Computed values

Within HSE06, Cr on Ga's site in wurtzite GaN (P63mc) (charge -1, spin 2, about C3v symmetry, nucleus: Ga with 4 N at 1.92 to 1.97 Å, 3.17 Å from the atom with the most spin, mean of 3 alike) is found to have a ⁶⁹Ga quadrupolar coupling constant C$_Q$ of -10.6 MHz, an EFG asymmetry parameter η of 0.50, a site spin magnetisation (Voronoi-cell integration) of 0.010 electrons, a N$_s$↑ − N$_s$↓ in the atom's PAW sphere of 0.004 electrons, an integrated p spin density inside the atomic PAW sphere of 0.005 electrons and a d-projected spin magnetization within the atom's PAW sphere of 0.001 electrons.